First-principles data

NaAg2GaCl6 (R3) by DFT (r2SCAN) → formation energy -1.18 eV/atom
TiZrSnSe6 (R3) by BEEF-vdW → formation energy -0.86 eV/atom
Mg2Ge2PAs3 (C2) by DFT-PBEsol → formation energy -0.25 eV/atom
Pt6Ge2S (P-62m) by hybrid DFT (HSE06) (remark: doubtful: it includes the strain energy of another functional's geometry) → formation energy -0.26 eV/atom
ZrGeS3Se (Cmc21) by r2SCAN+D3(BJ) → formation energy -1.06 eV/atom
BaTaN2 (R-3m) by DFT (r2SCAN) → formation energy -1.06 eV/atom
MoPdGa (P-6m2) by hybrid DFT (HSE06) → formation energy -0.08 eV/atom
RbVOBr3Cl (P1) by DFT-PBEsol → formation energy -1.52 eV/atom
Ba3Au2Cd2As4 (P-3m1) by PBEsol+D3(BJ) (remark: doubtful: it includes the strain energy of another functional's geometry) → formation energy -0.80 eV/atom
Al2In2GaN5 (R-3m) by DFT (r2SCAN) → formation energy -0.45 eV/atom
CuAl2 (Cmcm) by PET-OMat-S (machine-learned potential) → formation energy -0.07 eV/atom [experimental value: CuAl2 (θ, I4/mcm): formation enthalpy -40.2 kJ/mol]
Ti5WGa2 (I4/mmm) by hybrid DFT (HSE06) → formation energy -0.29 eV/atom
L21 Ni2ZnGe by rSCAN → formation energy -0.23 eV/atom
Ga7N2P5 (R3m) by OFR2 (remark: doubtful: it includes the strain energy of another functional's geometry) → formation energy -0.33 eV/atom
CaRu2GeP (I4mm) by hybrid DFT (HSE06) → formation energy -0.88 eV/atom
AuCu6Ge (P-6m2) by hybrid DFT (HSE06) (remark: doubtful: it includes the strain energy of another functional's geometry) → formation energy -0.04 eV/atom